With r2SCAN, we obtain for a vacancy of O in beta-Ga2O3 in C2/m (charge +2, on the Ga site with 4 O at 1.84 to 1.87 Å and the O site with 4 Ga at 1.87 to 2.08 Å) (remark: such values missed their lab check, which had only other elements) a defect-induced change in the 2p binding energy of one gallium atom 1.3 Å from the center of the defect (initial-state model, relative to the perfect crystal) of 0.94 eV, a defect-induced change in the 2p binding energy of one gallium atom 3.3 Å from the center of the defect (initial-state model, relative to the perfect crystal) of 1.04 eV, an average change in gallium 2p binding energy from its perfect-crystal value for 2 atoms 3.4 Å from the defect center (initial-state approximation) of 1.04 eV and a defect-induced change in the 2p binding energy of one gallium atom 4.1 Å from the center of the defect (initial-state model, relative to the perfect crystal) of 0.93 eV.

With r2SCAN, we obtain for a Hf_Ga center in wurtzite gallium(III) nitride in P6_3mc (charge state +1) (remark: such values missed their lab check, which had only other elements) an average change in gallium 2p binding energy from its perfect-crystal value for 9 atoms 3.2 Å from the defect center (initial-state approximation) of 0.48 eV and an average change in gallium 2p binding energy from its perfect-crystal value for 3 atoms 3.3 Å from the defect center (initial-state approximation) of 0.49 eV.

Calculations on an O_i center in monoclinic indium gallium zinc oxide (InGaZnO4) in P2/m (-2 charge state, Ga and Zn arranged in ordered rows) with r2SCAN (remark: such values missed their lab check, which had only other elements) yield a defect-induced change in the 2p binding energy of one gallium atom 1.9 Å from the center of the defect (initial-state model, relative to the perfect crystal) of -1.03 eV, a defect-induced change in the 2p binding energy of one zinc atom 2.0 Å from the center of the defect (initial-state model, relative to the perfect crystal) of -0.91 eV, a defect-induced change in the 2p binding energy of one zinc atom 2.1 Å from the center of the defect (initial-state model, relative to the perfect crystal) of -0.99 eV, a defect-induced change in the 2p binding energy of one zinc atom 2.2 Å from the center of the defect (initial-state model, relative to the perfect crystal) of -0.90 eV, a defect-induced change in the 2p binding energy of one zinc atom 2.5 Å from the center of the defect (initial-state model, relative to the perfect crystal) of -0.83 eV and a defect-induced change in the 2p binding energy of one gallium atom 2.6 Å from the center of the defect (initial-state model, relative to the perfect crystal) of -0.75 eV.

Calculations on the (H_i–V_In) defect complex in CuAu-I ordered InGaAs2 (net charge -2 e, In/Ga ordering on alternate (001) planes, unlike the near-random real alloy) with r2SCAN (remark: such values missed their lab check, which had only other elements; one k-point can split like atoms by about 0.3 eV) yield an average change in gallium 2p binding energy from its perfect-crystal value for 2 atoms 3.7 Å from the defect center (initial-state approximation) of -0.34 eV, a defect-induced change in the 3d binding energy of one indium atom 3.7 Å from the center of the defect (initial-state model, relative to the perfect crystal) of -0.28 eV, an average change in gallium 2p binding energy from its perfect-crystal value for 2 atoms 4.0 Å from the defect center (initial-state approximation) of -0.55 eV, an average change in indium 3d binding energy from its perfect-crystal value for 2 atoms 4.0 Å from the defect center (initial-state approximation) of -0.49 eV, an average change in gallium 2p binding energy from its perfect-crystal value for 2 atoms 4.2 Å from the defect center (initial-state approximation) of -0.56 eV and a defect-induced change in the 3d binding energy of one indium atom 4.4 Å from the center of the defect (initial-state model, relative to the perfect crystal) of -0.50 eV.

Calculations on a Cu_Ga center in zinc-blende gallium(III) arsenide in F-43m (charge state -2) with r2SCAN (remark: such values missed their lab check, which had only other elements; one k-point can split like atoms by about 0.3 eV) yield an average change in gallium 2p binding energy from its perfect-crystal value for 11 atoms 4.0 Å from the defect center (initial-state approximation) of -0.56 eV.